First-principles data

- aluminum arsenide: DFT (PBE) formation energy -0.5 eV/atom; vs experiment: formation enthalpy = -0.6027 eV/atom (298.15 K)
- TiZr3O8 in P-4m2, at a pressure of 5 GPa: PET-OMAD-S (machine-learned potential) atomic volume 10 Å³ per atom
- SrK2H2Br2 in P4/mmm, at a pressure of 4 GPa: HSE06@PBE theoretical bandgap energy 3.9 eV
- Sn2Si3Ge5 in R3m, (11-20) in-plane biaxial strain of -2.25%: DFT (PBE) lattice strain perpendicular to the (11-20) planes 1.316 %